near-interfacial H_i defect in an a-ZrO₂/a-Al₂O₃ stack, host a-Al₂O₃, depth from interface 1: 0.6 Å, bonded neighbors: 1 O at q = +1, 2 Zr at q = -1 by HSE06 (remark: one site in one model; a metastable level; this method missed its lab check) → trap energy E_T − E_V for the 0/-1 transition, with respect to the a-ZrO₂ valence band 2.14 eV, conduction band minimum of amorphous ZrO₂ minus the (0/-1) charge transition level 2.92 eV, trap energy E_T − E_V for the 0/-1 transition, with respect to the a-Al₂O₃ valence band 2.17 eV, conduction band minimum of amorphous Al₂O₃ minus the (0/-1) charge transition level 3.27 eV